## InGaZnO4 (P2/m), vacancy of Zn next to interstitial H, Ga and Zn ordered in rows, charge -1, atom: Ga with 5 O at 1.87 to 2.02 Å, 3.1 Å from the defect
HSE06 ΔSCF on r2SCAN geometries results
remark: such values missed their lab check, which had only other elements
core-level Ga 2p binding-energy shift (relative to the perfect crystal): -0.64 eV